DFT results

When monoclinic vanadium molybdenum niobium oxide VMo₂NbO₈ in P2/m is calculated with PBEsol, the DOS within ~0.4 eV of EF is 0.562 states/eV per atom.
When orthorhombic intermetallic Mg₄Pd₃Cu in Pmmm is calculated with r²SCAN+D3(BJ)+SOC, the DOS within ~0.4 eV of EF is 0.339 states/eV per atom.
We ran PBEsol on monoclinic Ag₂P₂S₇ in C2/m and found that its DOS within ~0.4 eV of EF is 0.508 states/eV per atom.
When hexagonal tungsten iron antimonide W₂Fe₃Sb in P6₃/mmc is calculated with r2SCAN, the DOS within ~0.4 eV of EF is 0.584 states/eV per atom, the spin polarization around the Fermi energy is -12.14 % and the maximum spin magnetic moment on a single atom is 2.658 Bohr magnetons.
We ran LDA on Ga2Al6P6BiSb in Cm (at 1.5 GPa) (remark: doubtful: the average over energy may be far from the value at the Fermi level itself, and can even change the other way) and found that its DOS within ~0.4 eV of EF is 0.112 states/eV per atom.
When trigonal chromium zirconium selenide Cr₄ZrSe₈ in P3̄m1 (biaxial ε∥ = +2.25%, (0001) plane) is calculated with PBEsol+SOC, the DOS within ~0.4 eV of EF is 0.413 states/eV per atom, the maximum spin magnetic moment on a single atom is 2.804 Bohr magnetons and the maximum absolute site-resolved orbital moment m_orb is 0.006 Bohr magnetons.
When rhombohedral vanadium zirconium sulfide V₃ZrS₈ in R3̄m is calculated with rev-vdW-DF2, the DOS within ~0.4 eV of EF is 0.614 states/eV per atom, the spin polarization around the Fermi energy is 27.85 % and the maximum spin magnetic moment on a single atom is 0.655 Bohr magnetons.
We ran PBEsol+SOC on Pu4YCo3 in I4/mcm and found that its DOS within ~0.4 eV of EF is 2.660 states/eV per atom, its maximum spin magnetic moment on a single atom is 4.480 Bohr magnetons and its maximum absolute site-resolved orbital moment m_orb is 1.957 Bohr magnetons.
When monoclinic tantalum tin platinum sulfide TaSn₂PtS₈ in P2/m (biaxial ε∥ = -1%, (001) plane) is calculated with r²SCAN+rVV10 (remark: doubtful: the average over energy may be far from the value at the Fermi level itself, and can even change the other way), the DOS within ~0.4 eV of EF is 0.232 states/eV per atom.
We ran r2SCAN on ZrPtGe in Pnma (+0.5% biaxial strain in the (001) plane) and found that its DOS within ~0.4 eV of EF is 0.247 states/eV per atom, its strain energy is 0.747 meV per atom and its average of the two in-plane principal stresses (tension taken as positive) is 1.520 GPa.
When monoclinic intermetallic Ag₂CuIn₉ in C2/m is calculated with r2SCAN, the DOS within ~0.4 eV of EF is 0.360 states/eV per atom.
When TaTiPtAl3 in P63mc is calculated with HSE06, the DOS within ~0.4 eV of EF is 0.505 states/eV per atom.
We ran r2SCAN on tetragonal strontium tungsten nitride Sr₃W₂N₆ in I4/mmm and found that its DOS within ~0.4 eV of EF is 0.098 states/eV per atom.
We ran PBEsol on monoclinic intermetallic YMn₃Ga₉ in C2/m (ε_[001] = -1.5%, uniaxial) and found that its DOS within ~0.4 eV of EF is 0.623 states/eV per atom, its spin polarization around the Fermi energy is -12.37 %, its maximum spin magnetic moment on a single atom is 1.755 Bohr magnetons, its strain energy is 1.291 meV per atom and its uniaxial normal stress (compression negative) is -1.914 GPa.
When tetragonal tantalum molybdenum oxide TaMoO₅ in P4/nmm is calculated with mBEEF, the DOS within ~0.4 eV of EF is 0.378 states/eV per atom.
We ran PBEsol on tetragonal manganese palladium arsenide MnPd₅As in P4/mmm (magnetic configuration: parallel) and found that its DOS within ~0.4 eV of EF is 0.339 states/eV per atom, its spin polarization around the Fermi energy is 37.48 % and its maximum spin magnetic moment on a single atom is 3.920 Bohr magnetons.
We ran r2SCAN on MnCo4Ge6 in I-42m and found that its DOS within ~0.4 eV of EF is 0.337 states/eV per atom, its spin polarization around the Fermi energy is -9.26 %, its Voigt–Reuss–Hill shear modulus is 72.78 GPa, its Young's modulus (Voigt–Reuss–Hill average) is 187.1 GPa, its C11 is 263.7 GPa and its C12 is 77.63 GPa.
We ran optPBE-vdW on monoclinic calcium iridium cobalt silicide CaIrCoSi₂ in C2 and found that its DOS within ~0.4 eV of EF is 0.429 states/eV per atom.
When trigonal V₂Sn₃S₆Se₄ in P3m1 (ε_[112̄0] = +1%, uniaxial) is calculated with r²SCAN+D3(BJ) (remark: doubtful: the cells may differ in a second way, such as a distortion that only some of them made, so their differences needn't come from the stated change), the DOS within ~0.4 eV of EF is 0.275 states/eV per atom.
We ran r2SCAN on hexagonal titanium nickel germanide TiNi₃Ge₂ in P6₃/mmc (-2.4% axial strain along [0001] at fixed cross-section) and found that its DOS within ~0.4 eV of EF is 0.652 states/eV per atom, its strain energy is 6.541 meV per atom and its uniaxial normal stress (compression negative) is -7.053 GPa.
We ran BEEF-vdW on orthorhombic intermetallic Pt₅Cu₇ in Cmmm (fixed Ni₅Cu₇ cell) and found that its DOS within ~0.4 eV of EF is 0.514 states/eV per atom.
We ran optB88-vdW on monoclinic platinum palladium vanadium silicide PtPdV₆Si₄ in Pm and found that its DOS within ~0.4 eV of EF is 0.744 states/eV per atom.
We ran LDA on TaNb2Ru8Co in Cm and found that its DOS within ~0.4 eV of EF is 1.150 states/eV per atom.
We ran MS-B86bl on rhombohedral ruthenium cobalt nickel silicide RuCo₂Ni₂Si₁₀ in R3m (external pressure of 6 GPa) and found that its DOS within ~0.4 eV of EF is 0.253 states/eV per atom.
We ran r²SCAN+D3(BJ) on C10H6Cl2AuI4N2 in P-1 (-1% biaxial strain in the (001) plane) and found that its DOS within ~0.4 eV of EF is 0.112 states/eV per atom, its strain energy is 0.197 meV per atom and its average of the two in-plane principal stresses (tension taken as positive) is -0.159 GPa.
We ran HISS on orthorhombic titanium carbide Ti₃C in Pnma and found that its DOS within ~0.4 eV of EF is 0.240 states/eV per atom.
When TaCu3Al2 in P63/mmc is calculated with LDA (VWN), the DOS within ~0.4 eV of EF is 0.357 states/eV per atom.
We ran PBEsol on orthorhombic copper cadmium tin selenide Cu₂CdSnSe₄ in Aem2 and found that its DOS within ~0.4 eV of EF is 0.316 states/eV per atom and its configurational energy (I4̄ ordering taken as zero) is 55.39 meV per atom.
When cubic strontium tungsten oxide SrWO₃ in Pm3̄m is calculated with r2SCAN, the DOS within ~0.4 eV of EF is 0.335 states/eV per atom.
We ran vdW-DF-C09 on orthorhombic Zr₂Cr₂CN₃ in Imm2 (in the ferromagnetic phase) and found that its DOS within ~0.4 eV of EF is 0.532 states/eV per atom, its spin polarization around the Fermi energy is -0.79 % and its maximum spin magnetic moment on a single atom is 0.430 Bohr magnetons.
When monoclinic MoSeTe in Pm is calculated with r²SCAN+D3(BJ), the DOS within ~0.4 eV of EF is 0.279 states/eV per atom.
When tetragonal As₃Se₃O₂ in I4/mmm is calculated with rev-vdW-DF2, the DOS within ~0.4 eV of EF is 0.109 states/eV per atom.